compound & case & method & remark & initial-state O 1s binding-energy shift (relative to its element's mean in the defect-free film) [eV] & initial-state O 1s binding-energy shift (relative to the same atom without the defect) [eV] \\
\hline
amorphous In-Ga oxide (In:Ga = 3:1) & O atom (bonded to 3 In and 1 Ga; 3.34 Å from the defect) at an O vacancy with one H 2.6 Å away (charge -1; as H on metal; the missing O was bonded to 3 In; the metals nearest to the vacant site are In at 1.6 Å, In at 2.2 Å, In at 2.5 Å, In at 2.8 Å and Ga at 3.0 Å) & r2SCAN & not checked against measurements; a learned potential made the glass; it may ionize in a larger cell; metals trap two of the electrons, and in HSE06 such forms are almost never as stable as charge +1; without the cell's charged background, about 0.2 eV higher per unit of positive charge; with the core hole its sign may differ & -0.06 & -0.08 \\
amorphous ternary oxide containing indium and zinc in a mole ratio of 5 to 1 & O atom (bonded to 3 In and 1 Zn; 2.60 Å from the defect) at interstitial H (charge -1; as H on metal; nearest metals In at 1.7 Å, In at 1.8 Å, In at 2.7 Å, Zn at 3.4 Å and Zn at 3.6 Å) & r2SCAN & not checked against measurements; a learned potential made the glass; usually not the lowest form at this charge; without the cell's charged background, about 0.2 eV higher per unit of positive charge; with the core hole its sign may differ & 0.39 & -0.15 \\
amorphous ternary oxide containing gallium and zinc in a mole ratio of 1 to 5 & O atom (bonded to 1 Ga and 3 Zn; 3.80 Å from the defect) at an O vacancy (charge 0; the missing O was bonded to 1 Ga and 3 Zn; nearest metals Ga at 1.6 Å, Zn at 1.7 Å, Zn at 2.6 Å, Zn at 2.8 Å and Ga at 3.2 Å) & r2SCAN & not checked against measurements; a learned potential made the glass; with the core hole its sign may differ & 0.91 & 0.12 \\
amorphous 1:4:1 indium-gallium-zinc oxide & O atom (bonded to 2 Ga and 1 Zn; 3.08 Å from the defect) at an O vacancy (charge +2; the missing O was bonded to 1 In and 2 Ga; nearest metals Ga at 2.6 Å, In at 2.6 Å, Ga at 2.8 Å, Ga at 3.0 Å and Ga at 3.2 Å) & r2SCAN & not checked against measurements; a learned potential made the glass; without the cell's charged background, about 0.2 eV higher per unit of positive charge; with the core hole its sign may differ & 0.58 & 0.25 \\
amorphous In-Zn oxide (In:Zn = 1:1) & O atom (bonded to 3 In and 1 Zn; 3.04 Å from the defect) at an O vacancy holding two H (charge 0; as two H on metals; the missing O was bonded to 2 In and 2 Zn; nearest metals Zn at 2.0 Å, In at 2.1 Å, Zn at 2.5 Å, In at 2.7 Å and In at 3.4 Å) & r2SCAN & not checked against measurements; a learned potential made the glass; the structure isn't a minimum in HSE06; with the core hole its sign may differ & 0.07 & 0.00 \\
amorphous In-Ga-Zn oxide (In:Ga:Zn = 2:1:3) & O atom (bonded to 3 In and 1 Zn; 2.72 Å from the defect) at an O vacancy (charge 0; the missing O was bonded to 3 In and 1 Zn; nearest metals In at 2.2 Å, In at 2.3 Å, Zn at 2.4 Å, Zn at 3.2 Å and Zn at 3.2 Å) & r2SCAN & not checked against measurements; a learned potential made the glass; it may ionize in a larger cell; includes a lasting rearrangement of the glass; with the core hole its sign may differ & -0.01 & -0.02 \\
amorphous ternary oxide containing indium and zinc in a mole ratio of 1 to 3 & O atom (bonded to 1 In and 3 Zn; 3.04 Å from the defect) at an O vacancy with one H 3.0 Å away (charge -1; as H on metal; the missing O was bonded to 1 In and 3 Zn; the metals nearest to the vacant site are Zn at 1.4 Å, Zn at 1.5 Å, In at 2.1 Å, Zn at 2.5 Å and Zn at 3.2 Å) & r2SCAN & not checked against measurements; a learned potential made the glass; it may ionize in a larger cell; metals trap two of the electrons, and in HSE06 such forms are almost never as stable as charge +1; without the cell's charged background, about 0.2 eV higher per unit of positive charge; with the core hole its sign may differ & -0.17 & -0.15 \\
amorphous In-Ga oxide (In:Ga = 1:2) & O atom (bonded to 1 In and 2 Ga; 1.65 Å from the defect) at interstitial H (charge +1; as a hydroxyl; nearest metals Ga at 2.3 Å, Ga at 2.5 Å, Ga at 2.6 Å, In at 2.8 Å and In at 2.9 Å) & r2SCAN & not checked against measurements; a learned potential made the glass; without the cell's charged background, about 0.2 eV higher per unit of positive charge; with the core hole its sign may differ & 0.15 & 0.30 \\
amorphous ternary oxide containing indium and zinc in a mole ratio of 1 to 5 & O atom (bonded to 4 Zn; 3.96 Å from the defect) at interstitial H (charge +1; as a hydroxyl; nearest metals Zn at 2.2 Å, Zn at 2.4 Å, Zn at 2.6 Å, Zn at 2.7 Å and In at 2.8 Å) & r2SCAN & not checked against measurements; a learned potential made the glass; without the cell's charged background, about 0.2 eV higher per unit of positive charge; with the core hole its sign may differ & 0.15 & 0.09 \\
amorphous ternary oxide containing indium and zinc in a mole ratio of 2 to 1 & O atom (bonded to 4 In; 3.41 Å from the defect) at an O vacancy with one H 4.4 Å away (charge -1; as H on metal; the missing O was bonded to 2 In and 2 Zn; the metals nearest to the vacant site are In at 1.8 Å, In at 2.0 Å, Zn at 2.2 Å, Zn at 3.2 Å and In at 3.5 Å) & r2SCAN & not checked against measurements; a learned potential made the glass; the structure isn't a minimum in HSE06; it may ionize in a larger cell; metals trap two of the electrons, and in HSE06 such forms are almost never as stable as charge +1; without the cell's charged background, about 0.2 eV higher per unit of positive charge; with the core hole its sign may differ & -0.06 & -0.03 \\
amorphous In-Ga-Zn oxide (In:Ga:Zn = 3:2:1) & O atom (bonded to 2 In and 1 Ga; 2.90 Å from the defect) at an O vacancy holding two H (charge 0; as two H on metals; the missing O was bonded to 1 In and 2 Ga; nearest metals Ga at 2.1 Å, In at 2.1 Å, Ga at 2.4 Å, Ga at 3.2 Å and In at 3.7 Å) & r2SCAN & not checked against measurements; a learned potential made the glass; with the core hole its sign may differ & -0.25 & 0.02 \\
amorphous 5:1:6 indium-gallium-zinc oxide & O atom (bonded to 1 In and 3 Zn; 2.93 Å from the defect) at interstitial H (charge -1; as a hydroxyl; nearest metals Zn at 2.6 Å, In at 2.7 Å, Ga at 2.8 Å, In at 2.9 Å and In at 2.9 Å) & r2SCAN & not checked against measurements; a learned potential made the glass; it may ionize in a larger cell; metals trap two of the electrons, and in HSE06 such forms are almost never as stable as charge +1; without the cell's charged background, about 0.2 eV higher per unit of positive charge; with the core hole its sign may differ & 0.22 & -0.01 \\